DFT results

Compound; Space group; Case; Method; Remark; Result
Ni2AuIn2; P4/mbm; (100) surface, 6.9 Å film; r²SCAN; -; "mean distance to the nearest neighbour 2.559 Å; distance between the film's outermost nuclei 5.508 Å; shortest distance between two atoms 2.412 Å"
MgCdHf2Bi2; Cmcm; -; GGA-PBEsol; -; "density of states within about 0.4 eV of the Fermi level 0.466 states/eV per atom; energy of mixing from MgHfBi and CdHfBi in the I4/mmm structure 3.813 meV/atom"
CoIr5; P-62m, hexagonal; -; GGA-PBEsol; not the ground state; volume 14 Å³ per atom
Ge5Si11; P3m1; -; HSE; -; "theoretical widest gap near the Fermi level 0.885 eV; theoretical gap between filled and empty levels 0.885 eV"
ordered Sr0.5Ca1.5Zn; P4mm, tetragonal; -; r2SCAN+D3(BJ)-ATM+SOC; -; density of states within about 0.4 eV of the Fermi level 0.763 states/eV per atom
NaLi2Au3C6; R32; -; GGA-PBEsol; -; energy of formation 0.3 eV per atom
Zr6ScN8; Fm-3m, cubic; -; MS-PBEl; doubtful; density of states within about 0.4 eV of the Fermi level 0.167 states/eV per atom
(100) ordered Ta0.125Nb0.875 surface; I4/mmm, tetragonal; 9.2 Å slab; HSE; -; theoretical band gap 0.0 eV
YB6; Pm-3m, cubic; barium-on-yttrium substitution, 1 in every 4 substituted; N12; -; substitution energy -0.1 eV
Heusler FeCo2Ge; Fm-3m; As substituting for Fe, 1 in 8; r²SCAN; doubtful; spin polarisation near the Fermi level 14.18 %
AlCo3; Fm-3m, cubic; -; PBEsol+SOC; -; "density of states within about 0.2 eV of the Fermi level 1.201 states/eV per atom; largest spin moment on one atom 1.649 μB; largest orbital moment on one atom, in size 0.091 μB"
PdMgO3; R-3, rhombohedral; -; MACE-MPA-0 (machine-learned potential); -; bulk modulus 146 GPa